Computed values

At the r2SCAN meta-GGA level, CsTaF6 (R-3m) shows an average volume per atom of 19 Å^3/atom.
At the r2SCAN meta-GGA level, MgGaS2Cl (P-3m1) shows an average volume per atom of 22 Å^3/atom.
At the r2SCAN+rVV10 level, CuZn37PtInTe40 (Pm) shows an average volume per atom of 28 Å^3/atom.
According to r2SCAN+rVV10, TlCd3TiTa3O14 (R-3m) has an average volume per atom of 12 Å^3/atom.